{"formula": "Ni3Pd4", "sg": "C2/m", "xc": "r2SCAN meta-GGA", "avg. Bader charge (Ni) [e]": 0.29, "avg. Bader charge (Pd) [e]": -0.22}
{"formula": "AlRu3Mn2", "sg": "Cmmm, #65", "xc": "r2SCAN meta-GGA", "avg. Bader charge (Mn) [e]": 0.71, "avg. Bader charge (Ru) [e]": -1.14, "avg. Bader charge (Al) [e]": 2.00}
{"formula": "Ni16MgCa2", "sg": "R3m, #160", "xc": "r2SCAN meta-GGA", "avg. Bader charge (Ca) [e]": 1.36, "avg. Bader charge (Mg) [e]": 1.59, "avg. Bader charge (Ni) [e]": -0.27}
{"formula": "PtNa2Br6", "sg": "P2_1/c, #14", "xc": "r²SCAN+rVV10", "avg. Bader charge (Na) [e]": 0.89, "avg. Bader charge (Pt) [e]": 0.66, "avg. Bader charge (Br) [e]": -0.40}
{"formula": "MnCo2ZnC", "sg": "P4/mmm", "xc": "r2SCAN meta-GGA", "avg. Bader charge (Mn) [e]": 0.81, "avg. Bader charge (Co) [e]": 0.27, "avg. Bader charge (Zn) [e]": 0.02, "avg. Bader charge (C) [e]": -1.37}
{"formula": "LaMoO4", "sg": "Cmcm", "xc": "r²SCAN+U", "avg. Bader charge (La) [e]": 2.23, "avg. Bader charge (Mo) [e]": 2.57, "avg. Bader charge (O) [e]": -1.20}
{"formula": "Bi3O4F", "sg": "C2, #5", "xc": "r2SCAN meta-GGA", "avg. Bader charge (Bi) [e]": 1.93, "avg. Bader charge (O) [e]": -1.24, "avg. Bader charge (F) [e]": -0.85}
{"formula": "Sc3P", "sg": "Cmcm, #63", "xc": "r2SCAN meta-GGA", "avg. Bader charge (Sc) [e]": 0.80, "avg. Bader charge (P) [e]": -2.39}